LaCoSb2 in No. 129, (100) facet, 6.5-Å-thick slab by WC (remark: doubtful) -> density of states within about 0.2 eV of the Fermi level 1.075 states/eV per atom, spin polarisation near the Fermi level -22.33 %
ordered PtIn1.5Ga0.5 in No. 224 by PBEsol (remark: doubtful) -> density of states within about 0.4 eV of the Fermi level 0.347 states/eV per atom
Mg4Mn3CdS4Te4 in No. 8 by PBEsol -> formation energy -0.7 eV per atom
Mg4Sc3TiRh4Pt4 in P-42m by MS-B86bl (remark: doubtful: it includes the strain energy of another functional's geometry) -> energy of mixing from MgScRhPt and MgTiRhPt in the P-42m structure -3.663 meV/atom
La3BiSe2 in No. 164, (10-10) facet, 15.2-Å-thick slab by r2SCAN+D3(BJ)-ATM -> work function 2.9 eV
SrCaIrRh3 in No. 160 by PBEsol -> density of states within about 0.4 eV of the Fermi level 1.108 states/eV per atom, energy of mixing from Ca2IrRh3 and Sr2IrRh3 in the R-3m structure 10.55 meV/atom
Cd2Zn3S2Se3 in Cm, neutral Zn vacancy (next to 3 S and 1 Se), 30-atom cell by PBEsol (remark: doubtful: the moment doesn't fit the electron count, so bands are partly filled on this k-mesh) -> net spin moment of the cell 0.505 μB, largest spin moment on one atom 0.074 μB
BaSr3S4 in Cmmm, neutral Ba-on-Sr antisite (site 2 of 2), 48-atom cell, from the pure elements by PBEsol+D3 (remark: doubtful: it includes the strain energy of another functional's geometry) -> formation energy 0.0 eV
Ag2HgO4 in I41/a by optB88-vdW (remark: doubtful: it includes the strain energy of another functional's geometry) -> formation energy -0.4 eV per atom
Al4NP2As in Pmm2, neutral P vacancy (site 2 of 2), 32-atom cell, from the pure elements by r2SCAN -> formation energy 3.7 eV
Sr3ZnNb2O9 in No. 164 by MACE-MPA-0+D3(BJ) (machine-learned potential) -> formation energy -2.9 eV per atom
Sc2GeO5 in No. 141 by PBEsol -> formation energy -2.9 eV per atom
CsAuH3 in No. 139, (100) facet, 12.5-Å-thick slab by PET-MAD-S 1.6 (machine-learned potential) -> surface energy 0.2 J/m²
ZnCdSn2Sb4 in I-4 by PET-MAD-S 1.6 (machine-learned potential) -> formation energy -0.1 eV per atom
TlGeSbBr6 in No. 149, Br(i)^0, 27-atom cell, chemical potentials of the pure elements by PBEsol -> formation energy 0.6 eV
Y8Si5As in No. 82, V(Si)^0 (site 2 of 2), 28 atoms per supercell by HSE06 -> density of states within about 0.4 eV of the Fermi level 0.622 states/eV per atom
MgZrZn2 in No. 225, (110) facet, 16.1-Å-thick slab by AM05 (remark: doubtful: it includes the strain energy of another functional's geometry) -> surface energy 1.6 J/m²
Ga2Al2AsSb3 in No. 6 by r2SCAN -> lattice constant a 8.596 Å, lattice constant b 4.272 Å, lattice constant c 12.00 Å
3R-CuInO2, Si(O), 1 of 26 replaced by HSE06 -> lattice constant a 3.325 Å, lattice constant c 17.62 Å, mean distance from the doped site to its nearest neighbour 2.047 Å, change in volume per atom 2.519 %
InNiSb in No. 216, V(In)^0, 24 atoms per supercell by optB88-vdW (remark: doubtful) -> density of states within about 0.4 eV of the Fermi level 0.449 states/eV per atom
LaBi2Sb2 in No. 63, (110) facet, 8.8-Å-thick slab by HSE06 -> work function 3.7 eV
YIrZn in P31m by SCAN+rVV10 -> density of states within about 0.4 eV of the Fermi level 0.441 states/eV per atom
rock-salt PbS, Mn(Pb), 1 of 16 replaced by r2SCAN -> lattice constant a 5.941 Å, mean distance from the doped site to its 6 nearest neighbours 2.784 Å, change in volume per atom -1.616 %
Ba3In2As2P2 in No. 8 by SG4 (remark: doubtful: it includes the strain energy of another functional's geometry) -> energy of mixing from Ba3In2As4 and Ba3In2P4 in the C2/m structure 3.229 meV/atom